According to BLYP, RbY(TeO3)2 (space group No. 62) has a formation energy of -1.93 eV/atom.